Simulation summary

[r²SCAN] near-interfacial V_O defect with one N atom added, a-HfO₂ on a-In₃GaZn₂O₈, 0.5 Å into the a-In₃GaZn₂O₈ from interface 1 (remark: one site in one model; the glass itself may hold the carrier; the passivant doesn't stay bonded at the defect; includes a wider rearrangement of the stack; the same calculation in HSE06 missed its lab check): thermodynamic transition level ε(+5/0) relative to the valence band maximum of amorphous In₃GaZn₂O₈ = 0.64 eV
[r²SCAN] oxygen interstitial near the heterointerface of an amorphous Al₂O₃ film on amorphous In₃GaZn₂O₈, 2.7 Å into the amorphous In3GaZn2O8 from interface 1, bonded to 1 In + 1 O + 1 Zn at charge +1, bonded to 2 Ga + 1 In at charge -2 (remark: one site in one model; the glass itself may hold the carrier; the defect moves or rebonds away from this site; not converged with the cell's size; its depth differs with its charge; the same calculation in HSE06 missed its lab check): thermodynamic transition level ε(+1/0) relative to the valence band maximum of amorphous In₃GaZn₂O₈ = 0.49 eV